DFT results

At the rev-vdW-DF2 level, CHOH adsorbed on a (0001) ruthenium surface already carrying 1.3 ethylcyclopentadienyl ligands per square nanometer (slab cell with a surface area of 1.59 nm²) (remark: an adsorbed state may be short-lived) shows a d(C_ads–Ru_surf), shortest of 2.06 Å, a d(O_ads–Ru_surf), shortest of 2.24 Å, a r(C–H) within the adsorbate of 1.10 Å, a r(C–O) within the adsorbate of 1.50 Å and a r(O–H) within the adsorbate of 0.98 Å.